First-principles data

We ran r2SCAN meta-GGA on Sn6S5 [C2/m] and found that its density of states within about 0.4 eV of the Fermi level is 0.264 states/eV per atom.